First-principles data

Crystal	Symmetry	Case	Theory	Remark	Result
orthorhombic Cu<sub>2</sub>SiS<sub>2</sub>Se	Imm2, #44	(010) facet, slab thickness = 22.0 Å	HSE06	-	calculated band gap 1.40 eV
orthorhombic Ba<sub>3</sub>Ag<sub>5</sub>	Cmcm, #63	-	PBEsol	without LO-TO splitting	highest zone-center phonon frequency 126 cm-1
tetragonal Hf<sub>3</sub>MoRu<sub>2</sub>	P4/mmm, #123	(110) facet, slab thickness = 11.4 Å	PBEsol	-	work function 4.38 eV
hexagonal Y<sub>10</sub>Sn<sub>3</sub>As<sub>3</sub>	P-62m, #189	neutral As<sub>Sn</sub> center, 32-atom host supercell	SOGGA11	-	density of states within about 0.4 eV of the Fermi level 0.741 states/eV per atom
rhombohedral InGa<sub>3</sub>BP<sub>5</sub>	R3m, #160	-	PET-MAD-S 1.6+D3(BJ) (machine-learned potential)	-	shear modulus (Hill average) 49.96 GPa; Young's modulus (Hill average) 126.2 GPa; elastic constant C11 154.2 GPa; elastic constant C12 54.78 GPa; elastic constant C13 45.30 GPa; elastic constant C33 202.4 GPa
triclinic Ga<sub>3</sub>BN<sub>2</sub>As<sub>2</sub>	P1, #1	-	WC	doubtful: the average over energy may be far from the value at the Fermi level itself, and can even change the other way	density of states within about 0.4 eV of the Fermi level 0.062 states/eV per atom
Mn2FeAl3	P4/mmm	(101) surface, 5.4 Å film	PBEsol+SOC	-	work function 4.04 eV
tetragonal PbTiO3	P4mm	Ir substituting for Pb, 1 in 8	AM05	-	net spin moment of the cell 1 μB; largest spin moment on one atom 0.685 μB
hexagonal RhNiP	P-62m, #189	(10-10) facet, slab thickness = 20.4 Å	vdW-DF3-opt1	doubtful: it includes the strain energy of another functional's geometry	surface energy 1.85 J/m2
TaNb<sub>2</sub>	-	(001) surface slab, ca. 10 Å thick	SCAN+rVV10	-	density of states within about 0.2 eV of the Fermi level 0.931 states/eV per atom
VMo2CrN4	P3m1	-	HSE06	-	calculated band gap 0.00 eV
rhombohedral LaB<sub>2</sub>C	R-3m, #166	Sc<sub>La</sub> center (3-fold site), substitution level 1/6	r2SCAN	-	substitution energy 0.21 eV
MgWRh6	P4/mmm	neutral Rh vacancy (site 1 of 2), 32-atom cell	OFR2	-	density of states within about 0.4 eV of the Fermi level 0.891 states/eV per atom
monoclinic In<sub>5</sub>GaPSb<sub>5</sub>	Cm, #8	neutral V<sub>Sb</sub> center (site 2 of 5), 36-site supercell, all Δμ = 0 relative to the elemental phases	r²SCAN+D3(BJ)	doubtful	formation energy 2.29 eV
PdFePt5	Cm	-	PBEsol	-	mean distance from Pt to its 12 nearest neighbours 2.746 Å; mean distance from Fe to its 12 nearest neighbours 2.705 Å
orthorhombic ScSe<sub>5</sub>	Cmcm, #63	-	r²SCAN+D3(BJ)	-	lattice constant a 3.529 Å; lattice constant b 14.29 Å; lattice constant c 12.19 Å